| compound | case | theory | remark | Zn 4s contribution to the orbital occupied by the extra electron at the optimized anion geometry [%] | N 2p contribution to the orbital occupied by the extra electron at the optimized anion geometry [%] | N 2s contribution to the orbital occupied by the extra electron at the optimized anion geometry [%] | weight of the relaxed anion's excess-electron orbital outside the span of the occupied free-atom shells [%] | root-mean-square (RMS) radius of the orbital occupied by the extra electron in the geometry-optimized anion [Å] |
|---|---|---|---|---|---|---|---|---|
| gaseous Zn(NH2)2 | name: diamidozinc | ωB97M-V//ωB97X-D3(BJ) | the ion is at best metastable | 39 | 13 | 5 | 40 | 2.8 |